- the aqueous cleavage of the Ge-Si bond of Ge(SiH3)(OH)2-SiH3 (a cluster model of SiGe) by HF, 4 further explicit waters, etchant at 1 mol/L, direct path with no adduct: LC-ωPBE-D3(BJ)/SMD//B3LYP-D4 (remark: this method missed its lab check; the change with temperature is unreliable; ωB97M-V's barriers for Ge and SiGe are far above those from measured etch rates) log10 of the per-bond transition state theory rate in s⁻¹ at 80 °C in 1 M etchant -12.8
- the aqueous cleavage of the Al-N bond of Al(OH)2(H2O)-NHAl(OH)2(H2O) (a cluster model of AlN) by H2SO4, 3 further explicit waters, etchant at 1 mol/L, its parts already together, a path on which the metal first binds the new group: ωB97M-V/C-PCM//B3LYP-D4 (remark: this method missed its lab check; the change with temperature is unreliable; the metal has fewer neighbors than in many solids, so may react far more easily than its film; the metal may hold too few waters; ωB97M-V's barriers on metals are below measured ones; forms with a further bridge, which can be much lower, were left out) log₁₀(k_TST/s⁻¹) per bond (80 °C, [preassociated etchant] = 1 M) 0.7, log₁₀(k_TST/s⁻¹) per bond (160 °C, [preassociated etchant] = 1 M) 3.1
- wet-etch step in which HCl in water breaks the Zn-S bond of the ZnS cluster model Zn(OH)(H₂O)₂-SH, 3 further explicit waters, etchant at 1 mol/L, its parts already together, a path on which the metal first binds the new group: ωB97M-V/C-PCM//B3LYP-D4 (remark: this method missed its lab check; the change with temperature is unreliable; the metal has fewer neighbors than in many solids, so may react far more easily than its film; the metal may hold too few waters; ωB97M-V's barriers on metals are below measured ones) log₁₀(k_TST/s⁻¹) per bond (80 °C, [preassociated etchant] = 1 M) 4.1
- Zn–Se bond oxidation in Zn(OH)(H₂O)₂-SeH (ZnSe cluster model) by aqueous H₂O₂, 3 further explicit waters, etchant at 1 mol/L, multistep oxidation: LC-ωPBE-D3(BJ)/SMD//B3LYP-D4 (remark: this method missed its lab check; the change with temperature is unreliable; the metal has fewer neighbors than in many solids, so may react far more easily than its film; the metal may hold too few waters; ωB97M-V's barriers on metals are below measured ones) log10 of the per-bond transition state theory rate in s⁻¹ at 80 °C in 1 M etchant -9.5